* gas-phase DI process e⁻ + RhF(OH) → 2e⁻ + RhF⁺ + OH: ωB97M-V//ωB97X-D3(BJ) (remark: not checked against measurements) thermodynamic threshold (T = 0 K) 12.46 eV
* gas-phase dissociative ionization e⁻ + Se(NH2)(NEtMe) → Se(NEtMe)⁺ + NH2 + 2 e⁻: B2GP-PLYP-D3(BJ)//ωB97X-D3(BJ) (remark: not checked against measurements) thermodynamic threshold (T = 0 K) 9.63 eV
* gas-phase DEA reaction e⁻ + InBr → In⁻ + Br: r²SCAN-D4//ωB97X-D3(BJ) (remark: not checked against measurements; an atom's spin-orbit lowering may be too small) thermodynamic threshold (T = 0 K) 3.49 eV
* W(CO)2(PH3)⁻ + CO⁺ ion-pair channel of gas-phase W(CO)3(PH3) under electron impact: B2GP-PLYP-D3(BJ)//ωB97X-D3(BJ) (remark: not checked against measurements) thermodynamic threshold (T = 0 K) 14.97 eV
* gas-phase ion-pair formation e⁻ + Ru(EtCp)Et(CO)2 → RuEt(CO)2⁺ + EtCp⁻ + e⁻: B2GP-PLYP-D3(BJ)//ωB97X-D3(BJ) (remark: not checked against measurements) thermodynamic threshold (T = 0 K) 9.45 eV
* the gas-phase dissociative ionization e⁻ + MoCl4(NEt2) → MoCl3(NEt2)⁺ + Cl + 2 e⁻: r²SCAN-D4//ωB97X-D3(BJ) (remark: not checked against measurements) thermodynamic threshold (T = 0 K) 9.70 eV
* gas-phase ion-pair formation e⁻ + MoCl4(PMe3)2 → MoCl3(PMe3)2⁺ + Cl⁻ + e⁻: B2GP-PLYP-D3(BJ)//ωB97X-D3(BJ) (remark: not checked against measurements) thermodynamic threshold (T = 0 K) 5.65 eV
* gas-phase dissociative ionization e⁻ + Si(NMe2)4 → Si(NMe2)3⁺ + NMe2 + 2 e⁻: PBE0-D3(BJ)//ωB97X-D3(BJ) (remark: not checked against measurements) thermodynamic threshold (T = 0 K) 8.97 eV
* the gas-phase dissociative electron attachment e⁻ + Si(O)Me2 → Si(O)Me + CH3⁻: ωB97M-V//ωB97X-D3(BJ) (remark: not checked against measurements) thermodynamic threshold (T = 0 K) 3.62 eV
* the gas-phase dissociative ionization e⁻ + SiCl2(OMe) → SiCl2 + OCH3⁺ (rearranged) + 2 e⁻: CCSD(T)//ωB97X-D3(BJ) (remark: not checked against measurements) thermodynamic threshold (T = 0 K) 10.20 eV
* gas-phase ion-pair formation e⁻ + Cu(acac)(C2H4) → Cu(acac)⁻ + C2H4⁺ + e⁻, acac: acetylacetonato: PBE0-D3(BJ)//ωB97X-D3(BJ) (remark: not checked against measurements) thermodynamic threshold (T = 0 K) 11.46 eV
* gas-phase dissociative ionization e⁻ + WCl5(OEt) → WCl4(OEt)⁺ + Cl + 2 e⁻: ωB97M-V//ωB97X-D3(BJ) (remark: not checked against measurements) thermodynamic threshold (T = 0 K) 10.21 eV